DFT results

We ran DFT-PBEsol on interstitial nitrogen atom at the 1/2⟨111⟩ screw dislocation in cubic niobium (Im-3m, no. 229) (dislocation with b = 1/2⟨111⟩ lying along ⟨111⟩, defect–image distance 8.5 Å along the line) and found that its dNN(N) at the dislocation core is 2.06 Å, its Löwdin charge on N at the dislocation core is -0.60 e, its distance of the lowest-energy site from the dislocation core centre is 3.7 Å and its excess Voronoi volume of its most stable site in the clean dislocation core is 1.1 %.